formula & space group & theory & energy of formation [eV per atom] & expt. \\
\hline
K$_3$SbO$_4$ & P2/c, #13 & GGA-PBE & -1.51 & - \\
AlBe$_2$AgTe$_4$ & No. 82 & HSE & -0.46 & - \\
Li2HfTeO6 & R3 & r2SCAN+rVV10 & -2.30 & - \\
Tc$_2$MnCaO$_6$ & No. 146 & HSE & -1.98 & - \\
double perovskite Sr$_2$CuWO$_6$ & - & r²SCAN & -2.51 & - \\
Cr$_2$Te$_2$I & Pnma, #62 & r2SCAN+rVV10 & -0.44 & - \\
CuSb$_2$ & Pa-3, #205 & r²SCAN & 0.10 & - \\
Ni$_3$In$_2$ & P6$_3$/mmc, #194 & BEEF-vdW & -0.13 & - \\
AlCr2SeCl5 & Cm & r2SCAN+rVV10 & -1.36 & - \\
PbSeBr6 & R-3 & r2SCAN+rVV10 & -0.42 & - \\
MnSiP$_2$ & I-42d, #122 & r2SCAN+rVV10 & -0.38 & - \\
Y$_6$OsCd$_2$ & Immm, #71 & r²SCAN & -0.24 & - \\
RbScBr$_3$ & P6$_3$/mmc, #194 & r2SCAN+rVV10 & -1.88 & - \\
Th2NH3 & P-3m1 & r²SCAN & -0.92 & - \\
ordered CsIn$_{0.5}$Al$_{0.5}$H$_3$ & C2/m, #12 & r²SCAN & -0.28 & - \\
Cs$_6$OI$_2$ & Fm-3m, #225 & r2SCAN+rVV10 & -1.10 & - \\
Bi3Mn4O12(NO3) & P312 & r2SCAN+U+rVV10 & -1.53 & - \\
Ba$_5$CdGe$_3$ & P6$_3$/mcm, #193 & r²SCAN & -0.45 & - \\
BaCu$_2$GeS$_4$ & I222, #23 & r2SCAN+rVV10 & -0.93 & - \\
Cr$_3$O$_8$ & Pnnm, #58 & r²SCAN & -1.79 & - \\
Er$_2$NiGe$_6$ & Amm2, #38 & r²SCAN & -0.53 & - \\
C40 TaSi$_2$ & - & GGA-PBE & -0.48 & formation enthalpy -119.2 kJ/mol (hexagonal) \\
Rb3Bi2Cl9 & P321 & r2SCAN+rVV10 & -1.72 & - \\
NaGdSiS$_4$ & Pnma, #62 & r²SCAN & -1.52 & - \\